Formula, Space group, System, Theory, Remark, Result
tetragonal intermetallic WMoRh2, I4/mmm, -, r2SCAN meta-GGA, -, average DOS within approximately ±0.4 eV of the Fermi level 0.556 states/eV per atom
1T-niobium disulphide, P-3m1, "substitutional C impurity at the S site, 5.56% C", optB88-vdW, -, average DOS within approximately ±0.4 eV of the Fermi level 0.501 states/eV per atom
TaNbMoRh, F-43m, "Ag substituting for Rh, 1 in 8", DFT-LDA, doubtful: it includes the strain energy of another functional's geometry, substitutional energy 1.8 eV
rhombohedral magnesium cadmium selenide MgCd5Se6, R3, "substitutional Te impurity at the Se site (site 2 of 4), 1 in 12", GGA-PBEsol, -, substitutional energy 0.5 eV